When PbSnS2 [P4/mmm] is calculated with PBE, the formation enthalpy is -0.47 eV per atom.
We ran r2SCAN+rVV10 on NaBS2O8 [P2/c] and found that its bulk modulus B is 37 GPa.
When Cu4NiO5 [Pmmn] is calculated with r2SCAN, the net spin moment is 0.00 Bohr magnetons per atom.
We ran r2SCAN+U on Fe2(SO4)3 [R-3] and found that its net spin moment is 0.00 Bohr magnetons per atom.